{"formula": "Cu₂O(100) (native Cu oxide model, 5.6 bridging OH/nm²) vs. a-SiO₂ (4.1 OH/nm²)", "case": "initial uptake of HfCl4 after the inhibitor butanethiol (100 Pa; a layer with a one-molecule gap in each cell wherever it stays), partial pressure of the precursor: 10 Pa", "xc": "transition-state theory on HSE06-D3(BJ)//r2SCAN+rVV10 (no better than guessing on published processes)", "remark": "r2SCAN+rVV10 missed its lab check on sticking probabilities; first steps on ideal surfaces, not a film's selectivity; one patch of a glass that a learned potential made; the slab has a lower form; this approach missed its lab check on selectivity", "log10(rate on oxidised Cu / rate on SiO₂) at 150 °C": -8.7, "log10(rate on oxidised Cu / rate on SiO₂) at 250 °C": -7.9, "log10(rate on oxidised Cu / rate on SiO₂) at 350 °C": -7.3}